Simulation summary

At the GFN1-xTB (tight binding) level, a nanosheet of ordered Zr<sub>0.5</sub>Ti<sub>0.5</sub>Se<sub>2</sub> (both in-plane lattice constants changed by +0.8%) shows a density of states at the Fermi level of 0.374 states/eV per atom, a strain energy of 0.604 meV per atom and an average in-plane stress (tensile positive) of 0.357 N/m.
At the PBE+D3(BJ) level, O<sub>4</sub>Sb<sub>2</sub>Sn [R-3m] (under an applied pressure of 0.5 GPa) shows a density of states at the Fermi level of 0.173 states/eV per atom.